| formula | space group | functional | magnetic moment [μB/atom] |
|---|---|---|---|
| AuCo$_2$Sn | P4/mmm, tetragonal | WC | 0.30 |
| cesium hexafluorouranate(V) (CsUF$_6$) | R$\bar{3}$, rhombohedral | optPBE-vdW | 0.12 |